Calculated properties

* SnBiBa$_{2}$O$_{6}$ (space group Fm$\bar{3}$m): r²SCAN enthalpy of formation -2.2 eV atom⁻¹
* niobium(V) oxide (space group Pbam): HSE06 enthalpy of formation -2.7 eV atom⁻¹; vs lab value: Nb2O5 (phase not stated): formation enthalpy = -455.2 kcal/mol, or -2.82 eV/atom (298 K, combustion calorimetry)
* W$_{2}$LiN$_{4}$H$_{3}$ (space group R3m): vdW-DF3-opt2 enthalpy of formation -0.6 eV atom⁻¹
* Ta$_{2}$Tl$_{4}$S$_{11}$ (space group P$\bar{1}$): r2SCAN+rVV10 enthalpy of formation -0.7 eV atom⁻¹
* ZrTh$_{3}$O$_{8}$ (space group I$\bar{4}$2m): r²SCAN enthalpy of formation -4.0 eV atom⁻¹
* Ag$_{3}$Cs$_{2}$Br$_{7}$ (space group Pm): r2SCAN+rVV10 enthalpy of formation -0.9 eV atom⁻¹
* Ir$_{2}$BaB$_{2}$ (space group Fddd): r²SCAN enthalpy of formation -0.6 eV atom⁻¹
* KLi2P2 (space group I4/mmm): r²SCAN enthalpy of formation -0.6 eV atom⁻¹
* Al$_{2}$CuY (space group Cmcm): r²SCAN enthalpy of formation -0.5 eV atom⁻¹
* NaZnNi3O5 (space group P-1): r²SCAN enthalpy of formation -1.3 eV atom⁻¹
* SnTi$_{3}$H (space group P4/mmm): r²SCAN enthalpy of formation -0.4 eV atom⁻¹
* Ac$_{2}$GeI$_{2}$ (space group R$\bar{3}$m): r2SCAN+D4 enthalpy of formation -1.4 eV atom⁻¹
* NdTlS$_{2}$ (space group Fd$\bar{3}$m): r²SCAN enthalpy of formation -1.7 eV atom⁻¹
* Zr2Ru (space group I4/mmm): r²SCAN enthalpy of formation -0.4 eV atom⁻¹
* BiMgNa (space group Pnma): r2SCAN+rVV10 enthalpy of formation -0.5 eV atom⁻¹
* BiBTeO$_{5}$ (space group P1): r2SCAN+rVV10 enthalpy of formation -1.6 eV atom⁻¹